According to DFT-PBE, Al4AsP3O16 (I-4) has an energy of mixing from AlAsO4 and AlPO4 in the I-4 structure of 2.308 meV/atom.
At the DFT-PBEsol level, Al4As3PO16 (I-4) shows an energy of mixing from AlAsO4 and AlPO4 in the I-4 structure of 1.568 meV/atom.